Computed values

Q: What does a collision-limit estimate on r2SCAN-D4//PBE0-D3(BJ) give for the gas-phase reaction [Sc(NHMe)3]2 → 2 Sc(NHMe)3 (remark: not checked against measurements)?
A: The log10 of the upper limit to the high-pressure-limit rate constant (s⁻¹) at 200 °C is -6.6, the log10 of the upper limit to the high-pressure-limit rate constant (s⁻¹) at 300 °C is -1.9 and the log10 of the upper limit to the high-pressure-limit rate constant (s⁻¹) at 400 °C is 1.3.